At the RPBE + dilute-defect thermodynamics level, Rh2Si (Pnma) (0.2 at.% excess Si) (remark: the same calculation in r2SCAN missed its lab check on diffusion in compounds) shows an effective diffusion activation energy along [100] at 300 °C, Rh vacancy mechanism, sum of formation and migration energies of 1.89 eV, an effective diffusion activation energy along [100] at 300 °C, Si vacancy mechanism, sum of formation and migration energies of 5.48 eV, an Ea = E_f + Em for diffusion along [100] mediated by Si antisite-vacancy pairs at 300 °C, effective value of 1.42 eV, an effective diffusion activation energy Ea at 300 °C, Rh self-interstitial mechanism, a direction, sum of formation and migration energies of 5.19 eV and an effective diffusion activation energy Ea at 300 °C, Si self-interstitial mechanism, a direction, sum of formation and migration energies of 2.64 eV. According to PBEsol + dilute-defect thermodynamics, rhodium silicide (Pnma, #62) (0.2 at.% excess Rh) (remark: the same calculation in r2SCAN missed its lab check on diffusion in compounds; a lower path may exist) has an apparent activation energy for diffusion parallel to c by the Rh vacancy mechanism at 300 °C, formation and migration energies combined of 7.04 eV, an effective activation energy for diffusion along c via the Rh antisite-vacancy pair at 300 °C (formation + migration) of 1.82 eV, an effective activation energy for diffusion along c via the Si antisite-vacancy pair at 300 °C (formation + migration) of 12.13 eV, an effective Ea of diffusion by the divacancy mechanism at 300 °C, c direction, sum of formation and migration energies of 5.66 eV and a c-axis effective activation energy for diffusion mediated by Rh interstitials at 300 °C, E_f + Em of 3.61 eV.